## polar Pca2₁ ZrO₂ with cation-site fractions of 6.25% Ge and 6.25% Sn, stress-free, one quasi-random Zr28Ge2Sn2O64 cell
LDA results
mean static dielectric constant at fixed strain: 27.0
clamped static relative permittivity along a (long axis): 20.0
low-frequency dielectric constant along [010], clamped cell: 27.9
polar-axis (c) static dielectric constant, strain-clamped: 32.9

## Y,F-codoped t-Hf₀.₅Zr₀.₅O₂ (P42/nmc) with 12.5% Y on the cation sublattice and 6.25% F on the anion sublattice, stress-free, one quasi-random Hf14Zr14Y4O60F4 cell
PBEsol results
remark: the same calculation in r2SCAN+rVV10 missed its lab check; the tetragonal cell is distorted, and is tetragonal only on average; the cell is held, and may deform if free; linear only in small fields; functionals disagree widely; the atoms moved further after the cell was relaxed, which leaves some stress
mean static dielectric constant at fixed strain: 31.2
minimum principal value of the static relative permittivity tensor at fixed strain: 21.1
second-largest principal static permittivity at constant strain: 32.8
maximum principal value of the clamped static dielectric tensor (constant strain): 39.6

## Pca2₁ HfO₂ with 12.5% Y on cation sites, compensated by vacancies on 3.12% of O sites, (111) film at -2% biaxial strain, one quasi-random Hf28Y4O62 cell
r2SCAN+rVV10 results
remark: not checked against measurements
mean static dielectric constant at fixed strain: 20.8
static dielectric constant normal to the film at fixed strain: 21.7
mean high-frequency relative permittivity: 4.60
clamped static relative permittivity along a (long axis): 18.5
low-frequency dielectric constant along [010], clamped cell: 21.4
polar-axis (c) static dielectric constant, strain-clamped: 22.4

## Si-substituted perovskite SrZrO₃ (1 Si on Zr sites per 8 formula units), stress-free, space group R-3, pseudocubic axes a ≤ b ≤ c, single domain at 0 K and fixed strain
r2SCAN+rVV10 with PBEsol's Born charges and ε∞ results
remark: this method missed its lab check
mean static dielectric constant ε0: 44.9
static dielectric constant along a: 44.9
static permittivity in the b direction: 44.9
static relative permittivity along the c axis: 44.9

## Hf₀.₅Zr₀.₅O₂ in the monoclinic P21/c phase, Y substituting on 6.25% of cation sites and Cl on 3.12% of anion sites, stress-free, one quasi-random Hf15Zr15Y2O62Cl2 cell
HSE06 results
mean static dielectric constant at fixed strain: 18.6
minimum principal value of the static relative permittivity tensor at fixed strain: 15.9
second-largest principal static permittivity at constant strain: 19.4
maximum principal value of the clamped static dielectric tensor (constant strain): 20.3

## tetragonal (P42/nmc) HfO2 with Mg on 6.25% of the cation sites and Nb on 12.5% of the cation sites, stress-free, one quasi-random Hf26Nb4Mg2O64 cell
r2SCAN+rVV10 results
remark: this method missed its lab check; the tetragonal cell is distorted, and is tetragonal only on average; the cell is held, and may deform if free
mean static dielectric constant at fixed strain: 44.7
minimum principal value of the static relative permittivity tensor at fixed strain: 18.4
second-largest principal static permittivity at constant strain: 56.3
maximum principal value of the clamped static dielectric tensor (constant strain): 59.5

## Ga,F-codoped t-Hf₀.₅Zr₀.₅O₂ (P42/nmc) with 3.12% Ga on the cation sublattice and 1.56% F on the anion sublattice, stress-free, one quasi-random Zr16Hf15GaO63F cell
r2SCAN results
remark: the same calculation in r2SCAN+rVV10 missed its lab check; the tetragonal cell is distorted, and is tetragonal only on average; functionals disagree widely
mean static dielectric constant at fixed strain: 31.6
minimum principal value of the static relative permittivity tensor at fixed strain: 18.3
second-largest principal static permittivity at constant strain: 34.4
maximum principal value of the clamped static dielectric tensor (constant strain): 42.1

## HfO₂ (monoclinic, P21/c) with an S anion-site fraction of 3.12%, stress-free, Hf32O62S2 cell
PBEsol results
mean static dielectric constant at fixed strain: 19.4
minimum principal value of the static relative permittivity tensor at fixed strain: 16.0
second-largest principal static permittivity at constant strain: 20.1
maximum principal value of the clamped static dielectric tensor (constant strain): 22.1

## monoclinic P21/c Hf₀.₅Zr₀.₅O₂ with 3.12% anion-site C doping and 3.12% of O sites vacant for charge compensation, stress-free, one quasi-random Hf16Zr16C2O60 cell
r2SCAN results
mean static dielectric constant at fixed strain: 18.9
minimum principal value of the static relative permittivity tensor at fixed strain: 16.5
second-largest principal static permittivity at constant strain: 19.8
maximum principal value of the clamped static dielectric tensor (constant strain): 20.5

## Si-Ti co-doped m-HfO₂ (P21/c), 6.25 cat% Si and 6.25 cat% Ti, stress-free, one quasi-random Hf28Si2Ti2O64 cell
PBEsol results
remark: a more distorted form of the stress-free monoclinic phase is lower
mean static dielectric constant at fixed strain: 20.1
minimum principal value of the static relative permittivity tensor at fixed strain: 16.5
second-largest principal static permittivity at constant strain: 20.2
maximum principal value of the clamped static dielectric tensor (constant strain): 23.5

## polar Pca2₁ ZrO₂ with cation-site fractions of 6.25% Zn and 6.25% W, stress-free, one quasi-random Zr28Zn2W2O64 cell
LDA results
mean static dielectric constant at fixed strain: 26.0
clamped static relative permittivity along a (long axis): 22.1
low-frequency dielectric constant along [010], clamped cell: 28.4
polar-axis (c) static dielectric constant, strain-clamped: 27.4

## tetragonal Hf₀.₅Zr₀.₅O₂ in P42/nmc with Gd at 6.25% and Ge at 3.12% of the cation sites and O vacancies at 1.56% of the O sites for charge neutrality, stress-free, one quasi-random Zr15Hf14Gd2GeO63 cell
r2SCAN results
remark: the same calculation in r2SCAN+rVV10 missed its lab check
mean static dielectric constant at fixed strain: 40.1
minimum principal value of the static relative permittivity tensor at fixed strain: 20.3
second-largest principal static permittivity at constant strain: 47.6
maximum principal value of the clamped static dielectric tensor (constant strain): 52.2

## rocksalt MgO with 1 Nb_Mg and 3 Li_Mg per 16 f.u., lowest arrangement found, stress-free, space group Fmm2, pseudocubic axes a ≤ b ≤ c, single domain at 0 K and fixed strain
PBEsol results
remark: the same calculation in r2SCAN+rVV10 missed its lab check; r2SCAN+rVV10 misses the rise in permittivity seen in real (Be,Mg)O films
mean static dielectric constant ε0: 14.1
static dielectric constant along a: 13.9
static permittivity in the b direction: 14.2
static relative permittivity along the c axis: 14.2

## polar orthorhombic (Pca21) Hf0.25Zr0.75O2 with Ti on 6.25% of the cation sites, stress-free, one quasi-random Zr23Hf7Ti2O64 cell
HSE06 results
mean static dielectric constant at fixed strain: 26.1
clamped static relative permittivity along a (long axis): 21.7
low-frequency dielectric constant along [010], clamped cell: 28.0
polar-axis (c) static dielectric constant, strain-clamped: 28.6

## Hf₀.₅Zr₀.₅O₂, tetragonal, S.G. P42/nmc, N on 3.12% of anion sites, compensating O vacancies on 1.56% of O sites, clamped to the polar phase's (111) plane at 0% biaxial strain, in its own lowest orientation, one quasi-random Hf16Zr16O61N2 cell
LDA results
remark: the same calculation in r2SCAN+rVV10 missed its lab check; linear only in small fields
mean static dielectric constant at fixed strain: 42.0
static permittivity normal to the film at fixed strain, with its fourfold axis at about 55° to the film's normal: 42.9
minimum principal value of the static relative permittivity tensor at fixed strain: 20.8
second-largest principal static permittivity at constant strain: 50.1
maximum principal value of the clamped static dielectric tensor (constant strain): 55.2

## Mg-doped monoclinic HfO₂ (P21/c) with 3.12% of cation sites doped, charge-compensating O vacancies on 1.56% of O sites and uncompensated O vacancies on a further 3.12%, stress-free, one quasi-random Hf31MgO61 cell
LDA results
remark: not checked against measurements
mean static dielectric constant at fixed strain: 17.5
mean high-frequency relative permittivity: 5.37
minimum principal value of the static relative permittivity tensor at fixed strain: 14.6
second-largest principal static permittivity at constant strain: 18.1
maximum principal value of the clamped static dielectric tensor (constant strain): 19.9

## polar orthorhombic (Pca21) Hf₀.₂₅Zr₀.₇₅O₂ with Si on 3.12% of the cation sites, stress-free, one quasi-random Zr24Hf7SiO64 cell
LDA results
mean static dielectric constant at fixed strain: 24.6
clamped static relative permittivity along a (long axis): 20.8
low-frequency dielectric constant along [010], clamped cell: 26.9
polar-axis (c) static dielectric constant, strain-clamped: 26.1

## monoclinic P21/c ZrO₂ with 1.56% anion-site C doping and 1.56% of O sites vacant for charge compensation, stress-free, Zr32CO62 cell
LDA results
mean static dielectric constant at fixed strain: 19.4
minimum principal value of the static relative permittivity tensor at fixed strain: 16.5
second-largest principal static permittivity at constant strain: 20.3
maximum principal value of the clamped static dielectric tensor (constant strain): 21.5

## Pca2₁ HfO₂ with 6.25% Ho on cation sites, compensated by vacancies on 1.56% of O sites, stress-free, one quasi-random Hf30Ho2O63 cell
HSE06 results
mean static dielectric constant at fixed strain: 20.9
clamped static relative permittivity along a (long axis): 18.4
low-frequency dielectric constant along [010], clamped cell: 22.2
polar-axis (c) static dielectric constant, strain-clamped: 22.2

## perovskite SrZrO₃ with 1 Al substituting for Zr and 1 H interstitial per 8 formula units, lowest arrangement found, stress-free, space group P1, pseudocubic axes a ≤ b ≤ c, single domain at 0 K and fixed strain
PBEsol results
remark: the same calculation in r2SCAN+rVV10 missed its lab check; the cell is polar, so this may be a frozen ferroelectric's response
mean static dielectric constant ε0: 41.6
static dielectric constant along a: 42.9
static permittivity in the b direction: 38.4
static relative permittivity along the c axis: 43.5

## (In + V)-doped rutile TiO₂ (16-f.u. cell, Ti sites substituted with 1 In and 1 V), lowest arrangement found, stress-free, space group Cm, the ideal rutile cell's axes a ≤ b, single domain at 0 K and fixed strain
PBEsol results
remark: the same calculation in r2SCAN+rVV10 missed its lab check; the cell is polar, so this may be a frozen ferroelectric's response; undoped rutile TiO2 comes out much too soft
mean static dielectric constant ε0: 178
static dielectric constant along a: 162
static permittivity in the b direction: 162
static relative permittivity along the c axis: 210

## polar Pca2₁ HfO₂ with cation-site fractions of 6.25% Sc and 3.12% Mo, stress-free, one quasi-random Hf29Sc2MoO64 cell
r2SCAN results
mean static dielectric constant at fixed strain: 23.0
clamped static relative permittivity along a (long axis): 19.8
low-frequency dielectric constant along [010], clamped cell: 25.1
polar-axis (c) static dielectric constant, strain-clamped: 24.2

## Ge-Ce co-doped m-Hf₀.₅Zr₀.₅O₂ (P21/c), 3.12 cat% Ge and 3.12 cat% Ce, stress-free, one quasi-random Hf15Zr15GeCeO64 cell
r2SCAN results
mean static dielectric constant at fixed strain: 19.5
minimum principal value of the static relative permittivity tensor at fixed strain: 16.4
second-largest principal static permittivity at constant strain: 19.9
maximum principal value of the clamped static dielectric tensor (constant strain): 22.1

## Pca2₁ Hf₀.₂₅Zr₀.₇₅O₂ with 6.25% Y on cation sites, compensated by vacancies on 1.56% of O sites, stress-free, one quasi-random Zr23Hf7Y2O63 cell
r2SCAN+rVV10 results
mean static dielectric constant at fixed strain: 24.1
clamped static relative permittivity along a (long axis): 20.6
low-frequency dielectric constant along [010], clamped cell: 25.2
polar-axis (c) static dielectric constant, strain-clamped: 26.4